First-principles data

| formula | space group | system | theory | remark | phonon-limited basal-plane resistivity at 300 K [μΩ-cm] | e-ph resistivity at 300 K (I ∥ c) [μΩ-cm] | λep | electron mean free path at 300 K [nm] |
|---|---|---|---|---|---|---|---|---|
| Ti2InAl | I-4m2 | - | DFT (r2SCAN) | - | 38.33 | 27.24 | 0.164 | 9.281 |
| Ir2RhCu | I-4m2 | on the lattice of Ir2RhPt | DFT (PBEsol) | - | 12.10 | 37.51 | 0.409 | 4.838 |
| rhombohedral Mg4Rh3Cu | R-3m, No. 166 | - | DFT (r2SCAN) | - | 7.717 | 8.106 | 0.168 | 19.27 |
| tetragonal MgY2Cu | P4mm, No. 99 | - | DFT (PBEsol) | doubtful | 88.96 | 117.3 | 1.584 | 1.323 |